4H-SiC (#186), (Al_Si + F_C) complex, 4H polytype, charge +1, spin 1/2, on the hexagonal site of Si and the quasi-cubic site of C, about Cs symmetry, nucleus: Si with 4 C at 1.87 to 1.89 Å, 3.08 Å from the atom with the most spin | HSE06 (remark: this charge is never the stable one; the isotropic part lacks core polarization) | isotropic ²⁹Si hyperfine coupling a -25.6 MHz | axial ²⁹Si hyperfine coupling b (A∥ = a + 2b) -0.70 MHz
hydroxylated α-cristobalite SiO2(101) (single silanols, 4.9 OH/nm²), band of the Si-O stretch of OH bonded to Si (2 modes per cell) at the reacting site after the step O-HfCl3* + NH3 → O-HfCl2(NH2)* + HCl (earlier: HfCl4 binds at O-H and loses Cl as HCl), cell area 1.6 nm² | rev-vdW-DF2 (remark: the product may have lower forms) | mean length of the stretching bonds 1.625 Å
the reaction O2* → 2 O* on Ru(10-15) precovered with 2.4 Me-amd per nm², 1.69 nm² cell, Me-amd: N,N'-dimethylacetamidinate | optB88-vdW//rev-vdW-DF2 (remark: the same calculation in rev-vdW-DF2 missed its lab check on clean surfaces' barriers; any barrier to entering the layer is left out) | energy of the transition state relative to the gas-phase reactant -2.37 eV
fluorinated rutile TiO2(110), with 5.2 terminal F and 5.2 bridging F per nm², etch step *TiF + HF(g) → *TiF-F + H (on 1 O) (HF splitting its H-F bond), 1.15 nm² cell | ωB97M-V//r2SCAN+rVV10 (remark: not checked against measurements; sensitive to the slab's thickness; the surface is metastable, as it has a lower form) | activation barrier (from the adsorbed state) 1.34 eV | transition-state energy (relative to the separated reactants) 1.08 eV | reverse barrier 0.34 eV | overall barrier (largest rise from any state to a later one) 1.34 eV
a 4-atom W cluster on bare IrO2(110), lowest flat-lying form | r2SCAN+rVV10 (remark: the thin slab distorts) | shortest W-W distance within the cluster 2.33 Å | shortest distance to a surface O atom 1.93 Å | net Bader charge on the cluster 3.76 e | net Hirshfeld spin moment on the cluster 1.8 μB | adhesion energy against the free cluster frozen in this shape (positive if bound) 17.55 eV
SiCl2N(CH3)2(a) → N(CH3)2(a) + SiCl2(a), Ti5Si3(0001), Si/Ti termination | RPBE//rev-vdW-DF2 (remark: the program warned about an electronic state) | activation barrier from the adsorbed reactant 1.33 eV
the first transition state in the aqueous cleavage of the Ti-O bond of Ti(OSiH3)2(OH)-OSiH3 (a cluster model of a silicate of Ti) by HF, 3 further explicit waters, etchant at 1 mol/L, a path on which the metal first binds the new group; at this point: Ti-F forms and H transfer | B3LYP-D4/C-PCM | Ti-O distance (bond to the leaving group) 1.816 Å | magnitude of the imaginary frequency 78 cm-1 | Ti-F distance (forming bond) 2.596 Å | angle between the forming bond and the bond to the leaving group 76 degrees
water-induced Si–Si bond scission in the SiH2(SiH3)-SiH3 cluster model of silicon in aqueous solution, microsolvated by 4 additional waters, in pure water, direct adduct-free channel | B3LYP-D4/C-PCM (remark: this method missed its lab check) | Gibbs energy rise at 25 °C (between the two points that set ωB97M-V's barrier) 148.4 kJ/mol
antimony-doped diamond (Fd-3m, 0.781% of C sites substituted, 1.4×10²¹ cm⁻³), periodic charge-neutral doping, pristine r2SCAN lattice constants, SOC not included | LAK on r2SCAN geometries (remark: not checked against measurements) | Fermi level above the conduction band edge (undoped host with as many electrons in jellium) 0.264 eV
HfZrO4 (#7), point defect Ag_Hf, M_tot = 1 μ_B at q = 0, M_tot = 0 μ_B at q = -1 | HISS (remark: such values missed their lab check) | relaxation energy (charge 0, from the geometry of charge -1) 1.14 eV | Huang Rhys factor (charge 0, from the geometry of charge -1) 26 | effective phonon energy (charge 0, along the 0/-1 configuration coordinate) 37 meV | relaxation energy (charge -1, from the geometry of charge 0) 1.45 eV | Huang Rhys factor (charge -1, from the geometry of charge 0) 32 | effective phonon energy (charge -1, along the 0/-1 configuration coordinate) 41 meV
amorphous In-Ga-Zn oxide (In:Ga:Zn = 2:2:1), O atom (neighbours Ga at 1.79 Å (which has 4 O), In at 2.16 Å (5 O), In at 2.21 Å (5 O)), defect-free, quenched sample 5, 1 eV broadening, energy scale calibrated to ZnO's measured peak | LAK with a full core hole on r2SCAN geometries (remark: such values missed their lab check; a learned potential made the glass) | onset of the O K-edge absorption (where the cross-section reaches 0.25 Mb) 531.64 eV | centroid of the O K-edge absorption (over 528 to 548 eV) 538.35 eV | peak energy of the O K-edge absorption (1st of 3 peaks) 533.2 eV | peak energy of the O K-edge absorption (2nd of 3 peaks) 535.8 eV | peak energy of the O K-edge absorption (3rd of 3 peaks) 539.1 eV
amorphous oxide of In and Ga in the atomic ratio 2:1, O atom (bonded to 4 In; 3.87 Å from the defect) at interstitial H (charge +1; as a hydroxyl; nearest metals In at 2.6 Å, In at 2.6 Å, In at 2.8 Å, Ga at 2.8 Å and Ga at 3.0 Å) | LAK on r2SCAN geometries (remark: such values missed their lab check; a learned potential made the glass) | quadrupole coupling C_Q of ¹⁷O 1.56 MHz
RuO4 adsorbed on Si(100)-(2×1), with one F on each dimer atom, coverage 0.85 per nm², intact | rev-vdW-DF2//r2SCAN+rVV10 (remark: not checked against measurements; at best metastable, as a reacted form is lower in r2SCAN+rVV10) | adsorption energy (negative if bound) -0.39 eV
hexagonal La2O3 (#164), (Zr_La + v_O) complex, charge -2, spin 3/2, on the O site with 4 La at a mean 2.39 Å, about C3v symmetry, nucleus: La with 7 O at 2.39 to 2.79 Å, 3.87 Å from the atom with the most spin, mean of 3 alike | HSE06 (remark: hardly checked against measurements for such a metal; the orbital term is left out, and may be large; the isotropic part lacks core polarization) | isotropic ¹³⁹La hyperfine coupling a 1.32 MHz | axial ¹³⁹La hyperfine coupling b (A∥ = a + 2b) 0.65 MHz
earliest intermediate in F⁻ cleavage of Hf–O in the HfO2 model cluster Hf(OH)3–OHf(OH)3 (aqueous), 2 further explicit waters, etchant at 1 mol/L, a path on which the metal first binds the new group; at this point: with the bond whole and a new group other than water on the metal | B3LYP-D4/C-PCM | Hf-O distance (bond to the leaving group) 2.025 Å | Hf-F distance (new bond) 2.040 Å | angle between the new bond and the bond to the leaving group 158 degrees
interstitial O in amorphous InGaZnO4 of low density (4.75 g/cm³), at a site where it rests at charge 0 as a peroxide ion, with O bonded to In at 2.17 Å, In at 2.25 Å, and O bonded to Zn at 2.09 Å, In at 2.16 Å | r2SCAN (remark: a learned potential made the glass; not checked against measurements, and a related check on crystals missed; a single hole may be bound too weakly; one site in one model; includes a lasting rearrangement of the glass) | effective correlation energy U -0.48 eV
bixbyite In2O3 (Ia-3), Zn on In's site next to Zn on In's site, charge 0, on the In site with 6 O at 2.13 to 2.23 Å, atom: In with 5 O at 2.10 to 2.20 Å, 3.5 Å from the defect | HSE06 ΔSCF on r2SCAN geometries (remark: such values missed their lab check, which had only other elements) | core-level In 3d binding-energy shift (relative to the same site in the perfect crystal) 0.28 eV | core-level In 3d binding-energy shift (relative to the mean over In's sites in the perfect crystal) 0.30 eV
NH2NH adsorbed on Ir(111) precovered with 1.9 (Cp) per nm², 1.61 nm² cell | RPBE//rev-vdW-DF2 (remark: the same calculation in rev-vdW-DF2 missed its lab check on clean surfaces; the layer has a lower arrangement that the search missed) | formation energy (against NH3(g) and H2(g)) 1.97 eV
clean c-TaN(100) with a distorted structure, surface Ta atom (bonded to 5 N, and to Sn of the adsorbate; 0.6 Å below the adsorbate-free surface's top heavy atom) beside reacted SnCl4 (split into Cl2Sn (on Ta) and 2 × Cl (on Ta)), θ = 0.65 nm⁻² | r2SCAN+rVV10 (remark: the thin slab distorts; the surface is metastable, as it has a lower form; other products may be lower) | shortest bond length Ta-N 2.18 Å | longest bond length Ta-N 2.29 Å | bond length Ta-Sn (to the adsorbate) 2.91 Å
amorphous HfO2 on amorphous Al2O3, Al atom (bonded to 3 O at 1.76 to 1.80 Å and 1 Al at 2.72 Å; 1.6 Å from the defect's centre; 3.1 Å into the amorphous Al2O3 from the interface) at an O vacancy (charge 0; 3.1 Å into the amorphous Al2O3 from the interface) in a stack | HSE06 ΔSCF (remark: atoms' shifts narrowly missed their lab check; one small model of the interface; the frozen core made Al's shifts 12% off in test molecules) | core-level Al 2p binding-energy shift (relative to the same atom without the defect) -0.51 eV
O vacancy near the o-Hf0.5Zr0.5O2(100)/a-Al2O3 interface, d = 5.1 Å from interface 2 into a-Al2O3, local coordination 3 × Al | HISS (remark: one site in one model; shallow levels aren't counted; a lower structure may be missing) | stable charge with the Fermi level at the VBM of orthorhombic Hf0.5Zr0.5O2 2 e | stable charge with the Fermi level at the CBM of orthorhombic Hf0.5Zr0.5O2 0.00 e
5-layer InSe with AbbA BccB AbbA BccB AbbA stacking, stacking listed bottom to top, anions in uppercase | optB86b-vdW (remark: not checked against measurements; sensitive to the choice of valence shells) | interlayer binding energy (per interface) 18.84 meV/Å²
O absorbed interstitially just beneath the CoSi2(110) surface with Co/Si termination, weakest-bound O at 9.9 atoms/nm² (8/cell), most stable subsurface site at depth ≤ 2.15 Å, others still adsorbed | rev-vdW-DF2 (remark: metastable, as a structure with a displaced host atom lies lower) | largest displacement of a host atom (in the cell, from all its O atoms together) 1.13 Å | strain energy of the host lattice (in the cell, from all its O atoms together) 5.71 eV
cubic diamond (C), (Al_C + v_C) complex, charge 0, spin 1/2, about Cs symmetry, nucleus: C with 4 C at 1.53 to 1.54 Å, 5.17 Å from the atom with the most spin, mean of 2 alike | r2SCAN on HSE06 geometries (remark: in a test radical the isotropic part was over 25% off the all-electron value) | isotropic ¹³C hyperfine coupling a 5.07 MHz | axial ¹³C hyperfine coupling b (A∥ = a + 2b) 1.32 MHz
amorphous Ga-Zn oxide (Ga:Zn = 2:1), Ga atom (bonded to 4 O; 3.37 Å from the defect) at interstitial H (charge -1; as H on metal; nearest metals Zn at 1.7 Å, Ga at 1.7 Å, Ga at 2.8 Å, Ga at 3.0 Å and Ga at 3.4 Å) | r2SCAN (remark: such values missed their lab check; a learned potential made the glass; usually not the lowest form at this charge) | quadrupole coupling C_Q of ⁷¹Ga 7.3 MHz | field-gradient asymmetry η 0.68
gaseous Mo(CO), name: carbonylmolybdenum | G0W0@ωB97X-D3(BJ)//ωB97X-D3(BJ) (remark: not checked against measurements) | binding energy of occupied level 7 (counted from the highest, with levels of like energy grouped) 14.2 eV | binding energy of occupied level 8 (counted from the highest, with levels of like energy grouped) 14.5 eV | binding energy of occupied level 9 (counted from the highest, with levels of like energy grouped) 17.7 eV | binding energy of occupied level 10 (counted from the highest, with levels of like energy grouped) 33.0 eV
diamond-cubic Ge, (C_Ge + C_Ge) complex, M_tot = 0 μ_B at q = 0, M_tot = 1 μ_B at q = -1 | DD-r2SCAN (remark: the pair isn't bound at some charges; one vibration describes it poorly; such barriers missed their lab check, and real ones can be far lower) | classical capture barrier from the configuration-coordinate curves (hole capture at charge -1) 0.13 eV
cubic CoAl (#221), randomly distributed substitutional Al on Co sites, 6.1 per 100 lattice sites, i.e. 12% of the Co sublattice, ferromagnetic initialization, static lattice, directionally averaged, two-current model | PBEsol + Kubo-Greenwood (remark: spin mixing could raise it) | residual resistivity 73.1 μΩ cm | residual resistivity per defect concentration 12 μΩ cm per % of sites
O vacancy occupied by a single H atom in amorphous In-Sn-Zn-O (In:Sn:Zn = 1:1:1) | DD-PBE0 (remark: a learned potential made the glass; not checked against measurements; leaves out levels buried in the valence band; some of its traps are shallow in r2SCAN, and may ionise in a larger cell) | standard deviation over sites of the filled Kohn-Sham defect level (charge -1) 0.31 eV
gas-phase ligand-exchange reaction RhH2F4 + BH3 → RhH3F3 + BH2F | CCSD(T)//ωB97X-D3(BJ) (remark: not checked against measurements; a species has a lower, rearranged form; a species is a high-lying quartet, not what would really form) | reaction enthalpy at 298 K -295.6 kJ/mol
aqueous Si(GeH3)(OH)2-GeH3 + HF reaction (Si–Ge cleavage, SiGe cluster model), microsolvated by 6 extra waters, 1 mol/L etchant, associative route | ωB97M-V/SMD//B3LYP-D4 (remark: this method missed its lab check; the change with temperature is unreliable; ωB97M-V's barriers for Ge and SiGe are far above those from measured etch rates) | Gibbs energy barrier at 80 °C (largest rise from the reactants or any minimum reached first) 66.4 kJ/mol | log10 of the Eyring rate per bond in s⁻¹ (80 °C, 1 mol/L of etchant) 3.0
sapphire (Al2O3), point defect Ge_Al, M_tot = 1 μ_B at q = -2, M_tot = 0 μ_B at q = -3 | HSE06 + one-dimensional multiphonon theory (remark: one charge is never the lowest (negative U); depends on where the coupling is taken; such values missed their lab check badly, and real capture can be far faster) | direct multiphonon capture cross-section at 300 K (electron capture at charge -2) 2.8e-23 cm² | direct multiphonon capture cross-section at 450 K (electron capture at charge -2) 1.7e-21 cm² | direct multiphonon capture coefficient at 300 K (electron capture at charge -2) 5.2e-16 cm³/s | activation energy of the capture cross-section near 300 K (electron capture at charge -2) 0.30 eV